Calculated properties

transition-state theory on ωB97M-V//r2SCAN+rVV10 run on amorphous SiO2 with 4.1 OH/nm², reaction O-H* + HfCp2Me2 → O-Hf(C5H5)2Me* + CH4 (HfCp2Me2 = bis(cyclopentadienyl)dimethylhafnium) at a full inhibitor layer of butylphosphonic acid (bound by BuPO3H2 + OH* → PC4H10O3* + H2O; 3.4 per nm²), 10 Pa gas pressure, 1.45 nm² cell (remark: not checked against measurements; from a constrained structure, not a true saddle; one patch of a glass that a learned potential made; the slab has a lower form; with estimated vibrations) finished: log10 k_fwd (k_fwd in s⁻¹, adsorbed reactant) at 250 °C = -18.5